Calculated properties

- rutile SnO2 in P42/mnm, Ni on Sn's site, charge +1, spin 1/2, about C2v symmetry, nucleus: Sn with 6 O at 2.05 to 2.11 Å, 4.13 Å from the atom with the most spin, mean of 4 alike: DD-PBE0 on HSE06 geometries (remark: the isotropic part lacks core polarization) a_iso(¹¹⁹Sn) 9.90 MHz, A_dip(¹¹⁹Sn) (A∥ = A_iso + 2A_dip) -0.35 MHz